the aqueous reaction NH2OH + Si(OH)3(OSiF3) → SiF3(ONH2) + Si(OH)4, undissociated molecules at 1 mol/L in pure water, no explicit solvent; LC-ωPBE-D3(BJ)/SMD//B3LYP-D4 (remark: checked against only a few measurements); Gibbs energy of reaction at 25 °C 21.9 kJ/mol
c-silicon, Cdᵢ center, q = +1, S = 1/2, approximately T_d symmetry; PBEsol on HSE06 geometries (remark: this charge is never the stable one; probably depends on the cell's size); net spin on all the Cd atoms 0.12 electrons; net spin on all the Si atoms 0.88 electrons
gaseous tantalum pentabromide (TaBr5), Ta atom (bonded to 5 Br), isolated gas-phase molecule; HSE06 ΔSCF on r2SCAN+rVV10 geometries (remark: its lab check passed, but lacked some of these elements; less sure for a transition metal in a compound); core-level Ta 4f7/2 binding-energy shift (relative to Ta bonded to 5 Cl in gaseous TaCl5) -0.71 eV
hydroxylated (101) face of α-cristobalite SiO₂ with 4.9 OH nm⁻² present as single silanols, band of the symmetric C-H stretch of CH3 bonded to In (2 modes per cell) at the reacting site after the step O-H* + InMe3 → O-InMe2* + CH4, A_cell = 1.6 nm²; rev-vdW-DF2 (remark: the product may have lower forms); mean length of the stretching bonds 1.099 Å
amorphous Si₃N₄, surface groups: 4.3 NH₂/nm² + 4.3 NH/nm², reaction [C2H3O2]* + MoOF4 → F* + [C2H3O2]MoOF3 at a full inhibitor layer of acetic acid (bound by AcOH + NH2* → C2H3O2* + NH3; 4.3 per nm²), 1.16 nm² periodic slab, gas held at 10 Pa; transition-state theory on r2SCAN+rVV10 (remark: not checked against measurements; a higher saddle may lie on the way; an unconfirmed saddle; its edge-sharing tetrahedra may be unusually reactive; one patch of a glass that a learned potential made; the slab has a lower form; with estimated vibrations); log10 of the prefactor of the reaction from the adsorbed state in s⁻¹ (400 °C) 13.2; log10 of the rate constant of the reaction from the adsorbed state in s⁻¹ (400 °C) -1.3
Al7 N8 Sc1 (space group No. 8), Hᵢ center, ordered phase of the alloy; DD-RSH-CAM; distance from the H atom to its nearest neighbour, N (charge +1) 1.03 Å; distance from the H atom to its nearest neighbour, Al (charge -1) 1.76 Å
amorphous phase of InGaZnO₄ (3 K/ps quench), O atom (bonded to 1 In, 1 Ga and 2 Zn; 2.52 Å from the defect) at an O vacancy (charge +2; the missing O was bonded to 2 Ga and 2 Zn; nearest metals Ga at 2.1 Å, Zn at 2.2 Å, Zn at 2.3 Å, Ga at 2.3 Å and In at 3.4 Å); r2SCAN meta-GGA (remark: such values missed their lab check; a learned potential made the glass); quadrupole coupling C_Q of ¹⁷O 1.08 MHz; field-gradient asymmetry η 0.35
an adatom of F on free-standing monolayer 1T-PtSe2; HSE06 hybrid DFT (remark: such sites, shapes and spins missed their lab check); height of the F atom above the sheet's outer atomic plane (charge 0) 1.49 Å; Bader charge of the F atom (charge 0) -0.65 e; net spin moment (charge -1) 0.0 μB; distance from the F atom to its nearest neighbour, Se (charge -1) 2.45 Å; height of the F atom above the sheet's outer atomic plane (charge -1) 1.27 Å; Bader charge of the F atom (charge -1) -0.75 e
CH₂CCHC(ads) → CHCCHC(ads) + H(ads) on NiSi(010) (Ni/Si termination, b < a < c); harmonic transition-state theory on RPBE//rev-vdW-DF2 (remark: the surface itself rearranges); log10 of the forward rate constant in s⁻¹ (200 °C) 0.9; log10 of the forward rate constant in s⁻¹ (300 °C) 3.0; log10 of the forward rate constant in s⁻¹ (400 °C) 4.6; log10 of the backward rate constant in s⁻¹ (300 °C, per site at unit coverages) 8.0
gas-phase reaction HfCpCl3 + SiH3OH → Hf(OSiH3)CpCl2 + HCl, second reactant: a molecular model of a lone silanol, in its smallest model; surface modeled: silica; r2SCAN-D4//ωB97X-D3(BJ) (remark: not checked against measurements); activation enthalpy at 298 K (from separated reactants, singlet path) 0.9 kJ/mol
wurtzite-type ZnO(101̄0), clean surface, reaction Zn* + 2 HCl(g) + TMEDA(g) → Zn vacancy holding 2 H + ZnCl2(TMEDA)(g) (TMEDA = tetramethylethylenediamine) at a top Zn atom (originally bonded to 3 O), A = 1.34 nm² per surface cell; RPBE//r2SCAN+rVV10 (remark: not checked against measurements); overall reaction energy per atom removed -2.63 eV
amorphous In-Ga-Zn-O (In:Ga:Zn = 1:1:4), O atom (bonded to 2 Ga and 1 Zn; 2.61 Å from the defect) at interstitial H (charge -1; as H on metal; nearest metals Ga at 1.6 Å, Zn at 2.6 Å, Zn at 2.9 Å, Zn at 3.0 Å and Zn at 3.0 Å); r2SCAN meta-GGA (remark: such values missed their lab check; a learned potential made the glass; usually not the lowest form at this charge); quadrupole coupling C_Q of ¹⁷O 6.02 MHz; field-gradient asymmetry η 0.29
amorphous In-Ga-Zn-O (In:Ga:Zn = 1:4:1), O atom (bonded to 2 In and 1 Ga at 1.87 to 2.15 Å), defect-free, melt-quenched sample 1; HSE06 on r2SCAN geometries (remark: such values missed their lab check; a learned potential made the glass); quadrupole coupling C_Q of ¹⁷O 4.48 MHz
reaction Ru(Me-amd)2(CO)2* → Ru(Me-amd)(CO)2* + Me-amd* on Ru(10-11), Me-amd: N,N'-dimethylacetamidinate; harmonic transition-state theory on optB88-vdW//rev-vdW-DF2 (remark: the same calculation in rev-vdW-DF2 missed its lab check on barriers; a lower path, on which other bonds change too, may exist); log10 of the forward rate constant in s⁻¹ (200 °C) 11.0; log10 of the forward rate constant in s⁻¹ (300 °C) 11.4; log10 of the forward rate constant in s⁻¹ (400 °C) 11.7; log10 of the backward rate constant in s⁻¹ (300 °C, per site at unit coverages) 1.0; log10 of the reaction probability per collision from the gas (300 °C) 0.0
Y,Gd-codoped polar orthorhombic (Pca2_1) Hf₀.₅Zr₀.₅O₂ with Y on 3.12% and Gd on 3.12% of the cation sites and compensating vacancies on 1.56% of the O sites, zero stress, one Hf₁₅Zr₁₅YGdO₆₃ SQS supercell, coherent switching path through the t-phase; HSE06 on r2SCAN+rVV10 geometries (remark: 4f levels left out); theoretical band gap (at the transition state) 5.26 eV
NO on the bare copper (111) surface, associative (non-dissociative) adsorption at 1.14 nm⁻²; rev-vdW-DF2; shortest bond from adsorbate N to surface Cu 1.99 Å
COOH(a) → CO₂(a) + H(a) on RhAl(110)-Al/Rh; r2SCAN+rVV10//rev-vdW-DF2 (remark: the same calculation in rev-vdW-DF2 missed its lab check); activation barrier from the adsorbed reactant 1.27 eV
amorphous In-Ga-Zn-O (In:Ga:Zn = 1:1:2), O atom (bonded to 2 In and 2 Zn; 3.20 Å from the defect) at interstitial H (charge +1; as a hydroxyl; nearest metals Zn at 2.5 Å, Zn at 2.6 Å, Zn at 2.6 Å, Zn at 2.9 Å and Zn at 3.0 Å); r2SCAN meta-GGA (remark: such values missed their lab check; a learned potential made the glass; includes a lasting rearrangement of the glass); quadrupole coupling C_Q of ¹⁷O 2.36 MHz; field-gradient asymmetry η 0.46
w-AlN with 2.08% P on the anion sublattice, variable-cell relaxation to zero stress, Al₄₈PN₄₇ supercell, single-domain state; r2SCAN meta-GGA (remark: not checked against measurements); piezoelectric constant e33 1.46 C/m²; piezoelectric constant e31 -0.56 C/m²; piezoelectric constant e15 -0.29 C/m²; piezoelectric constant e31,f of a clamped film -0.96 C/m²
reaction C₅F₁₂(g) → CF₃CF₂CFCF₂CF₃(g) + F(g), parent molecule: perfluoropentane; PBE0-D3(BJ)//ωB97X-D3(BJ) (remark: not checked against measurements); bond dissociation energy at 0 K 4.61 eV
gas-phase reaction Mo(MeCp)(CO)(NO) + cyclo[NHSiH2NHSiH2] → MoH(cyclo[NSiH2NHSiH2])(MeCp)(CO)(NO), second reactant: a molecular model of a silazane ring of two Si; surface modeled: silicon nitride; ωB97M-V//ωB97X-D3(BJ) (remark: not checked against measurements; a structure keeps a stray imaginary mode); reaction enthalpy at 298 K -84.4 kJ/mol; Gibbs energy of reaction at 100 °C and 1 bar -16.5 kJ/mol; Gibbs energy of reaction at 200 °C and 1 bar 2.7 kJ/mol; Gibbs energy of reaction at 300 °C and 1 bar 21.9 kJ/mol; Gibbs energy of reaction at 400 °C and 1 bar 41.0 kJ/mol
gaseous Ta(SH), name: (sulfanyl)tantalum; ωB97M-V without VV10//ωB97X-D3(BJ) (remark: a ground state's spin is unsure); dipole moment 1.71 D
clean molybdenum (110) surface, reaction [O]* + Ru(tmm)(CO)3 → [O]Ru(tmm)(CO)2* + CO (Ru(tmm)(CO)3 = tricarbonyl(trimethylenemethane)ruthenium) at a full inhibitor layer of acetic acid (bound by AcOH → C2H3O* + O* + ½ H2; 3.9 per nm²), 1.54 nm² periodic slab, gas held at 10 Pa; transition-state theory on optB88-vdW//r2SCAN+rVV10 (remark: not checked against measurements; from a constrained structure, not a true saddle; the top may be a constrained point on the way into the layer; with estimated vibrations); log10 of the rate constant of the reaction from the adsorbed state in s⁻¹ (250 °C) -2.1
Ga₂O₃ in the amorphous state, Ga atom (bonded to 5 O; to 4 O without the defect; 3.42 Å from the defect) at an O vacancy (charge 0; the missing O was bonded to 3 Ga; nearest metals Ga at 1.2 Å, Ga at 1.9 Å, Ga at 2.5 Å, Ga at 3.3 Å and Ga at 3.4 Å); r2SCAN meta-GGA (remark: such values missed their lab check; a learned potential made the glass; includes a lasting rearrangement of the glass); quadrupole coupling C_Q of ⁷¹Ga -25.2 MHz; field-gradient asymmetry η 0.63